Calculated properties

Compound, Functional, Remark, "Adsorption energy difference between the foot of the step and the terrace (step minus terrace, negative if the step is favored) [eV]"
Bi adatom at a close-packed Au(100) step, r2SCAN+rVV10, -, 0.020
a single Co adatom at an A step (with a square microfacet) of Pd(111), DFT-PBEsol, "the adatom is metastable, as it's lower once it enters or rearranges the surface", -1.013